| Formula | Space group | Case | Functional | Remark | Result |
|---|---|---|---|---|---|
| tetragonal BaSrCa2Sb2O | I4mm | - | DFT-HSE06 | - | calculated band gap 1.27 eV |
| MoAl4 | Cm | Ni substituting for Al (site 2 of 7), 1 in 24 | DFT-PBEsol | - | energy of substitution 1.36 eV |
| orthorhombic Au3Sb2 | Pbam | (010) slab, 12.6 Å film | HISS+SOC | - | calculated band gap 0.00 eV |
| AgP2VS6 | - | Sb substituting for P in a sheet, 1 in 4 | PET-OMat-S (machine-learned potential) | not the ground state | energy of substitution 1.33 eV |
| rhombohedral HoTlS2 | R-3m | - | WC | not the ground state | net magnetic moment μ 0.99 μB/atom |
| Eu2H3Br | P-3m1 | - | HSEsol | - | highest spin magnetic moment among all atomic sites 6.712 μ_B |
| tetragonal Ba8Au5Ag | I-4 | neutral missing barium atom (V(Ba)) (next to 1 Ag and 2 Au), 28-atom cell | DFT-r2SCAN | - | electronic DOS in a window of about ±0.4 eV centered on the Fermi energy 0.751 states/eV per atom |
| trigonal Lu2O2S | P-3m1 | fluorine substitutional on oxygen (F(O)), 1 in 12 | DFT-r2SCAN | - | a 3.717 Å; c lattice constant 6.447 Å; average bond length at the dopant site (4 nearest neighbors) 2.333 Å; lattice volume change on a per-atom basis 0.450 % |
| orthorhombic IrPdSi2 | Pmc21 | - | DFT-PBEsol | - | electronic DOS in a window of about ±0.2 eV centered on the Fermi energy 0.205 states/eV per atom |
| hexagonal CaAg6Ga4 | P-6m2 | gold substitutional on silver (Au(Ag)) (10-fold site), 1 in 18 | DFT-PBEsol | - | energy of substitution -0.51 eV |
| monoclinic Sb2AsSe2 | C2/m | tin substitutional on antimony (Sn(Sb)) (3-fold site), 1 in 12 | HSE06+D3(BJ) | doubtful: it includes the strain energy of another functional's geometry | energy of substitution 0.30 eV |
| rhombohedral CrRh4Ga3 | R-3m | - | r²SCAN+rVV10 | - | electronic DOS in a window of about ±0.4 eV centered on the Fermi energy 0.422 states/eV per atom; near-EF spin polarization 57.90 %; highest spin magnetic moment among all atomic sites 3.151 μ_B |